DFT results

Q: What does optB88-vdW give for the (100) β-Ga₂O₃ surface (C2/m, no. 12) (6.0 Å thick film)?
A: The VBM depth below vacuum is 7.29 eV.

Task: estimate the PBE+D3(BJ) result for the (010) Al₄InP₃As₂ surface (Cm, no. 8) (8.0 Å thick film) (remark: doubtful: it includes the strain energy of another functional's geometry).
Answer: γ_surf 0.94 J/m²

Q: What does DFT (LDA) give for Mo₂TiS₄ (C2/m, no. 12)?
A: The cell volume per atom is 15.5 A^3/atom.

Task: estimate the DFT-PBE result for Ta₆NbHfSi₈ (Amm2, no. 38).
Answer: enthalpy of formation -0.30 eV/atom